DFT results

Calculations on Cr2O4F [P4/n, No. 85] (gap: HSE06, wavelength: 193, thickness: 500) with r²SCAN with independent particles and HSE06's gap yield an absorption coefficient at 193 nm of 80.67 per μm, a maximum theoretical power conversion efficiency (PCE) of a solar absorber layer 500 nm thick of 6.6 %, an electronic contribution to the relative permittivity at the independent-particle level of 5.57 and an Abbe number of 7.4.